Simulation summary

Within DFT-r2SCAN, SnCuPtNi (space group F4̄3m, cubic) is found to have a wavelength (dip in reflectance) of 420 nm and a reflectance (dip in reflectance) of 34 %.

La₅Se₆ (space group C2/m, monoclinic) was studied in r²SCAN+rVV10, where its wavelength (dip in reflectance) equals 700 nm and its reflectance (dip in reflectance) equals 8 %.

Within DFT-r2SCAN, Co₂ErSi₂ (space group I4/mmm, tetragonal) is found to have a wavelength (dip in reflectance) of 480 nm and a reflectance (dip in reflectance) of 38 %.

SnAg₂Se₃ (space group Imm2, orthorhombic) was studied in r²SCAN+rVV10, where its wavelength (dip in reflectance) equals 480 nm and its reflectance (dip in reflectance) equals 23 %.